m-ZrO2(-111) hydroxylated with 4.5 bridging OH nm⁻², reaction HfCp(OMe)3 → Hf(C5H5)(OMe)2* + OMe* (with one of the surface's OH pulled off it and onto the Hf; HfCp(OMe)3 = (cyclopentadienyl)trimethoxohafnium), 1.33 nm² periodic slab model by HSE06-D3(BJ)//r²SCAN+rVV10 (remark: not checked against measurements; the product is barely a minimum) -> reaction energy from the separated reactants to the adsorbed products -2.59 eV
reaction cod* + O* → cyclo[CCH2CH2CHCHCH2CH2CH]* + OH* on Ir(211), cod: 1,5-cyclooctadiene by optB88-vdW//rev-vdW-DF2 (remark: the same calculation in rev-vdW-DF2 missed its lab check) -> activation barrier with respect to the separately adsorbed reactants 1.62 eV
quartz (silica) [P3_221, #154], Fe_i, net magnetization 4 μB (q = 0), 3 μB (q = -1) by HISS (remark: the carrier changes its orbital on the way; one vibration describes it poorly; from an extrapolated curve; such barriers missed their lab check, and real ones can be far lower) -> classical electron trapping barrier from configuration-coordinate potential energy curves, defect charge 0 before capture 0.00 eV
substitutional H on an O site in amorphous indium gallium oxide (In/Ga = 1/1), mean across sites by HSE06 (remark: a learned potential made the glass; not checked against measurements; leaves out levels buried in the valence band, so may be too shallow; some of its traps are shallow in r2SCAN, and may ionise in a larger cell) -> occupied KS defect level relative to the CBM, charge state -1 -1.03 eV
wurtzite AlN [P63mc], Ge on Al's site next to a vacancy of N, charge +2, atom: Ge with 3 N at 1.92 to 1.93 Å, part of the defect by r2SCAN -> net Bader charge on Ge in the ground state 0.94 e
H-terminated Si(100)-(2×1) (one H per dimer atom), O atom (in C3H6O2; bonded to H and C) of reacted EtCOOH (inserted into a surface Si-Si bond), at a coverage of 0.85/nm² by r²SCAN ΔSCF on r²SCAN+rVV10 geometries (remark: not checked against measurements; other products may be lower) -> core-level O 1s binding-energy shift (relative to O bonded to H and C in gaseous EtCOOH) -2.47 eV, initial-state part of the O 1s shift (relative to O bonded to H and C in gaseous EtCOOH) -0.32 eV, final-state (screening) part of the O 1s shift (relative to O bonded to H and C in gaseous EtCOOH) -2.15 eV
added hydrogen atom in amorphous Ta36Si14N50, in one cell, at the most stable site, with nearby atoms Si 1.63, Ta 1.89, N 2.46 Å away, without zero-point energy by RPBE on rescaled r²SCAN geometries (remark: not checked against measurements; a cell of the glass isn't fully settled; a learned potential made the glass) -> lowest site solution energy per atom referenced to gaseous H2 0.02 eV
amorphous In-Ga-O with In:Ga = 3:1, O atom (bonded to 3 In; to 4 In without the defect; 1.84 Å from the defect) at interstitial H (charge +1; as a hydroxyl; nearest metals In at 2.6 Å, In at 2.7 Å, In at 2.8 Å, In at 2.9 Å and In at 3.0 Å) by r2SCAN (remark: not checked against measurements; a learned potential made the glass; includes a lasting rearrangement of the glass; without the cell's charged background, about 0.2 eV higher per unit of positive charge; with the core hole its sign may differ) -> initial-state O 1s core-level shift (CLS) from the mean O binding energy in the defect-free film 0.12 eV, O 1s BE shift (initial state only, same atom, defective minus pristine) 0.04 eV
Al_Hf–V_O complex at the head-to-tail 90° (011) domain wall in orthorhombic Pca21 Hf0.5Zr0.5O2, a twin that exchanges b and c, by the operation (a,c,b), cations ordered in planes that alternate along a, charge +1, defect at (0, 0, 0) and (0.25, -0.25, -0.25) of the non-polar parent's cell, 3-fold O site, one defect per 75 Å² of wall by LDA on r²SCAN+rVV10 geometries (remark: not checked against measurements; the periodic cell distorts the wall's potential step; the wall slides freely from some places; uncorrected for its images' field, which can attract the wall) -> defect–domain-wall binding energy (positive = attractive) 0.706 eV
dissociation step *Al(CH3)2I → *Al(CH3)I + *CH3 on the (321) facet of Mo by r²SCAN+rVV10//rev-vdW-DF2 (remark: the same calculation in rev-vdW-DF2 missed its lab check; the saddle is mainly another motion than the bond's breaking; a reactant or product has no intact minimum; further bonds break past the saddle) -> Ea from the adsorbed reactant 0.06 eV, TS energy vs. gas-phase reactant -3.46 eV
aqueous complex formation ([Pd(H2O)4]^2+ + C2H8N2 = [Pd(C2H8N2)(H2O)2]^2+ + 2 H2O), ligand, in any protonation state: ethylenediamine by r²SCAN-D4/SMD//B3LYP-D4 with 12 explicit outer waters (remark: the same calculation in ωB97M-V/SMD missed its lab check; the method's mean absolute error on like measurements is 1.9 log units; a structure keeps a stray imaginary mode) -> log10 of the stability constant at 25 °C 23.7
orthorhombic tantalum(V) nitride, As_i by r²SCAN with HSE06 band edges (remark: a lower state may be missing) -> ZPL for capture of a valence-band hole (initial charge state +1) 1.30 eV, Franck–Condon shift for hole capture at charge +1 0.60 eV, average phonon energy for hole capture in charge state +1 52 meV, lower bound to the Huang-Rhys S factor for hole capture at a centre in charge state +1 11.4, classical hole capture barrier (q = +1) 0.20 eV, full width at half maximum of the emission band at 300 K for hole capture at charge +1 0.47 eV